DFT results

When the band of the Si-N stretch of NH2 bonded to Si (one mode per cell) at the reacting site before the step N-H* + SiMe3(NMe2) → N-SiMe3* + HNMe2 on (101) surface of α-cristobalite SiO2 with 4.9 NH2 groups per nm² (cell area 1.6 nm²) is calculated with r²SCAN+rVV10 (remark: such values missed their lab check in r2SCAN+rVV10; one of several forms of this termination), the ν̃_harm is 887 cm^-1 and the harmonic frequency with H replaced by D is 840 cm^-1.